Simulation summary

Task: estimate the r²SCAN molecular dynamics result for one impact of a neutral 5 eV O atom on clean (111)-oriented copper surface (incidence along the surface normal, lateral distance 0.71 Å to one Cu at the top and 1.90 Å to another Cu at the top, slab temperature 0 K, at peak projectile force) (remark: one trajectory, not a mean).
Answer: total force on the impinging particle 32.8 eV/Å, projectile distance to the closest copper atom 1.32 Å and instantaneous penetration depth of the projectile from the topmost host atom (negative above it) -1.05 Å

Task: estimate the r²SCAN+rVV10 result for Ti-doped m-Hf₀.₅Zr₀.₅O₂ (P21/c), 12.5 cat% Ti (in-plane cell vectors of the polar phase's (111) plane scaled by -2% biaxial strain, own orientation of lowest energy, one special quasi-random Hf₁₄Zr₁₄Ti₄O₆₄ cell) (remark: the monoclinic phase is strongly distorted).
Answer: mean net Bader charge of Ti 2.36 e, mean net Bader charge of Hf 2.72 e, mean net Bader charge of Zr 2.68 e and mean net Bader charge of O -1.33 e

Q: What does r²SCAN+rVV10 give for a single chromium adatom on the silicon (100)-(2×1) surface with one hydrogen atom bonded to every dimer atom?
A: The shortest adatom–Si bond length at the saddle point of the hop with the lowest activation energy is 2.62 Å, the elevation above the unadsorbed surface's outermost atom at the activated state of the easiest hop is -0.95 Å, the Bader charge at the transition state of the lowest-barrier hop is 0.46 e and the abs(ms) of the adatom from Hirshfeld partitioning, saddle point of the lowest-barrier hop is 4.78 Bohr magnetons.

Q: What does rev-vdW-DF2 give for the loss of one H atom from adsorbed CH₃CHCH₂ to the Al/Ru-terminated RuAl(110) surface, leaving CH₃CHCH* and H* (remark: this method missed its lab check)?
A: The activation barrier relative to the adsorbed reactant is 0.24 eV and the saddle-point energy with respect to the gaseous reactant is -1.12 eV.

Q: What does r²SCAN+rVV10 give for the reaction CH3* + H* → CH4(g) (recombinative desorption) at two bonded surface atoms (Ga-CH3 and As-H) on otherwise clean (110) surface of GaAs subjected to +3.0% strain in the surface plane (1.44 nm² surface cell)?
A: The qB(reacting As, TS) is -0.57 e, the qB(reacting Ga, TS) is 0.86 e, the qB(reacting H, TS) is 0.01 e and the qB(reacting C, TS) is -0.39 e.

Q: What does HSE06 ΔSCF on r²SCAN geometries give for the metal atom (of those within 4 Å) whose 1s level changes most at interstitial H (charge +1) in amorphous In-Ga-Zn oxide (In:Ga:Zn = 1:3:2) (remark: not checked against measurements; a learned potential made the glass; without the cell's charged background, about 0.2 eV higher per unit of positive charge; some sites include a lasting rearrangement of the glass)?
A: The Ga 2p core-level shift (CLS) averaged over 15 Ga sites and referenced to the mean Ga binding energy in the defect-free film is 0.41 eV, the Ga 2p BE shift vs. the defect-free film's Ga mean (lowest of 15 Ga sites) is -0.04 eV, the Ga 2p chemical shift with respect to the average Ga 2p binding energy in the defect-free film, highest of 15 sites where that atom is gallium is 0.77 eV, the In 3d core-level shift (CLS) averaged over 5 In sites and referenced to the mean In binding energy in the defect-free film is 0.22 eV, the In 3d BE shift vs. the defect-free film's In mean (lowest of 5 In sites) is -0.10 eV and the In 3d chemical shift with respect to the average In 3d binding energy in the defect-free film, highest of 5 sites where that atom is indium is 0.45 eV.

Q: What does r²SCAN+rVV10 give for rutile TiO2 with 1 Mg for Ti and 2 Sb for Ti in 16 formula units (lowest arrangement found, stress-free, space group Cm, the ideal rutile cell's axes a ≤ b) (remark: this method missed its lab check; the rutile cell can't hold a distortion that may lower it; functionals disagree on whether it's polar; the cell is polar, so this may be a frozen ferroelectric's response; its symmetry isn't settled; undoped rutile TiO2 comes out much too soft)?
A: The soft-mode frequency along the a axis is -11 cm-1, the soft-mode frequency along the b axis is -11 cm-1, the soft TO mode frequency for E ∥ c is 37 cm-1, the fractional soft-mode contribution to ε_ion along a is 0.92, the fractional soft-mode contribution to ε_ion along b is 0.92 and the soft-mode share of the c-axis lattice permittivity is 0.46.

Q: What does r2SCAN give for an O atom (bonded to 1 In and 3 Zn; 3.91 Å from the defect) at interstitial H (charge -1; as H on metal; nearest metals Zn at 1.5 Å, Zn at 1.8 Å, Zn at 2.1 Å, Zn at 2.7 Å and Zn at 3.1 Å) in amorphous In-Zn oxide (In:Zn = 1:3) (remark: such values missed their lab check; a learned potential made the glass; usually not the lowest form at this charge)?
A: The electric quadrupole coupling constant C_Q of the O-17 nucleus is 3.39 MHz and the quadrupole asymmetry parameter η is 0.71.

Q: What does r²SCAN ΔSCF on r²SCAN+rVV10 geometries give for an F atom (in F6Mo; bonded to Mo; accepting an H bond from O; one of 5 alike) of reacted MoF6 (split into F5Mo (on Ge) and F (on Si)) on Si₀.₅Ge₀.₅(100) passivated with OH on the Si end and H on the Ge end of every dimer, switching sides from one dimer to the next in the row (surface concentration Γ = 0.82 nm⁻²) (remark: its lab check passed, but had no case like this; one random arrangement of the alloy; other products may be lower; less sure, as electrons probably drifted into a level that the hole pulls down)?
A: The F 1s core-level binding energy (CLBE, from the surface's pre-adsorption vacuum level, aligned to one measured peak) is 688.88 eV.

Q: What does r²SCAN on HSE06 geometries give for a complex of a Li-on-Al substitution and a Hf-on-Al substitution in 2H-aluminium nitride (charge +1, spin 1, about Cs symmetry, nucleus: Al with 4 N at 1.87 to 1.91 Å, 1.91 Å from the atom with the most spin, mean of 2 alike)?
A: The ²⁷Al nuclear quadrupole coupling constant (NQCC) is 5.93 MHz and the integrated spin magnetization in the atom's Voronoi volume is -0.001 electrons.

Task: estimate the PBEsol on r²SCAN geometries result for an extra Pd atom in amorphous Ta40W35Si25 (relaxed from the largest voids, mean over sites) (remark: not checked against measurements; a learned potential made the glass; the glass settled further at some sites).
Answer: dissolution energy relative to bulk Pd 0.03 eV

Task: estimate the harmonic transition-state theory on r²SCAN+rVV10//rev-vdW-DF2 result for the reaction CH4* → CH3* + H* on Al-terminated Al3Ti(110) precovered with 8.6 CH3 per nm² (1.4 nm² cell) (remark: the same calculation in rev-vdW-DF2 missed its lab check on clean surfaces' barriers; the layer has a lower arrangement that the search missed; the surface itself rearranges; counts from the reactant's rearranged layer; the top may be too high, as its layer is in a higher form than the reactant's; the layer is metastable).
Answer: log10 of the reactive sticking coefficient at 300 °C, neglecting site blocking by the layer -25.0

Q: What does rev-vdW-DF2 give for atomic O adsorbed on Ru/Si-terminated CsCl-type RuSi(110) precovered with 12.3 O per nm² (surface cell area 0.97 nm²) (remark: this method missed its lab check on clean surfaces; the surface itself rearranges; the layer rearranges into a higher form than its reference, and a lower one may exist; the layer has a lower arrangement that the search missed; the search may have missed a lower arrangement of the layer; may include a further rebuilding of the surface)?
A: The energy of formation from H₂O(g) and H₂(g) is -0.44 eV and the ΔE_ads relative to the clean surface (positive = weaker adsorption) is -0.21 eV.

Task: estimate the PBE0-D3(BJ)//ωB97X-D3(BJ) result for the gas-phase reaction of Pt(CH₃)₂(cod) and GeH₄ yielding PtH(CH₃)(cod) and GeH₃CH₃ (cod: 1,5-cyclooctadiene) (remark: not checked against measurements).
Answer: relative enthalpy ΔH of the singlet TS in step 2 of 2 at 298 K (separated reactants as zero) 111.0 kJ/mol

Task: estimate the LDA + Kubo-Greenwood on PBEsol geometries result for Ni₇₂Al₁₈N₁₀ as a non-crystalline solid (melt-quench structure, FM start, frozen ions, spin-up and spin-down conductivities added) (remark: the same calculation in PBEsol missed its lab check on glasses; spin mixing could raise it; a learned potential made the glass).
Answer: residual resistivity 125 μΩ·cm

Q: What does r2SCAN give for the 11 O atoms (those within 4 Å of the defect) at an O vacancy holding one H (charge -1; as H on metal; the missing O was bonded to 3 In and 1 Ga; nearest metals Ga at 2.0 Å, In at 2.3 Å, In at 2.3 Å, In at 2.4 Å and Ga at 2.8 Å) in amorphous In-Ga-Zn oxide (In:Ga:Zn = 2:3:1) (remark: not checked against measurements; a learned potential made the glass; it may ionize in a larger cell; metals trap two of the electrons, and in HSE06 such forms are almost never as stable as charge +1; includes a lasting rearrangement of the glass; without the cell's charged background, about 0.2 eV higher per unit of positive charge)?
A: The average defect-induced change in the initial-state O 1s binding energy of the same atoms is -0.18 eV.